Computed values

crystal; space group; case; theory; remark; result
LaPdPb; P-6m2, no. 187; -; SCAN+rVV10; doubtful; "density of states N(E) averaged over approximately EF ± 0.2 eV 0.333 states/eV per atom; mean Fermi velocity ⟨vF⟩ 6.094 10⁵ m/s"
PtSn4; Ccce, no. 68; +2.25% shear strain between [010] and [001]; r2SCAN+D3(BJ); -; "density of states N(E) averaged over approximately EF ± 0.2 eV 0.275 states/eV per atom; strain-induced change in total energy 1.084 meV atom⁻¹; τ 0.592 GPa"
La2Pd4GaAl3; P-4m2, no. 115; -2.4% uniaxial strain along [001]; LDA+SOC; -; "density of states N(E) averaged over approximately EF ± 0.2 eV 0.609 states/eV per atom; longitudinal stress in uniaxial tension (+) or compression (−) -1.355 GPa"
Au4Ag5; I4/mmm; -; DFT-r2SCAN; -; density of states N(E) averaged over approximately EF ± 0.2 eV 0.257 states/eV per atom
Nb2TaW6; C2/m, no. 12; -; DFT-HSE06; -; density of states N(E) averaged over approximately EF ± 0.2 eV 0.350 states/eV per atom
Ti2Nb5; C2/m, no. 12; -; DFT-PBEsol; -; density of states N(E) averaged over approximately EF ± 0.2 eV 1.524 states/eV per atom
AuCu2GeTe4; I-42m; -; DFT-PBEsol; -; density of states N(E) averaged over approximately EF ± 0.2 eV 0.429 states/eV per atom
W6NiGa; Pm-3, no. 200; +3.6% biaxial strain in the (110) plane, other dimensions held; DFT-PBEsol; -; "density of states N(E) averaged over approximately EF ± 0.2 eV 0.625 states/eV per atom; strain-induced change in total energy 71.06 meV atom⁻¹; avg. in-plane stress (+ = tension) 19.67 GPa"
TiMoAuAl5; Pmm2, no. 25; -; DFT-HSE06; -; "density of states N(E) averaged over approximately EF ± 0.2 eV 0.333 states/eV per atom; modulus of rigidity (Hill average) 81.07 GPa; VRH-averaged elastic modulus E 203.5 GPa; Poisson's ratio (Hill) 0.255; polycrystalline longitudinal sound velocity 6.201 km/s; speed of sound (shear waves, polycrystal) 3.556 km/s"
Ba3Zn2Sn4; C2/m, no. 12; +2% biaxial strain in the (001) plane, other dimensions held; DFT-HSE06; -; "density of states N(E) averaged over approximately EF ± 0.2 eV 0.171 states/eV per atom; strain-induced change in total energy 7.459 meV atom⁻¹; avg. in-plane stress (+ = tension) 1.754 GPa"
Co2PdSi2; P3m1; on the lattice of Co2NiSi2; BEEF-vdW; -; "density of states N(E) averaged over approximately EF ± 0.2 eV 0.670 states/eV per atom; spin polarization P close to the Fermi level -39.09 %; max. atomic spin moment ms 1.700 μ_B"
ZrGe2 (zirconium digermanide); P6222, no. 180; on the lattice of TiGe2; OFR2; -; density of states N(E) averaged over approximately EF ± 0.2 eV 0.390 states/eV per atom